Simulation summary

Within r2SCAN meta-GGA, DyCr6Ge6 (Amm2, orthorhombic) is found to have a K_0 of 84 GPa.
C11H10N2O5 (P-1) was studied in r²SCAN+rVV10, where its K_0 equals 15 GPa.